Computed values

| formula | symmetry | method | formation enthalpy [eV per atom] |
|---|---|---|---|
| Ba₂CuF₆ | Cmce | PBE0 | -3.34 |
| Se₆Ta₂Zr | C2/m | r2SCAN+rVV10 | -1.11 |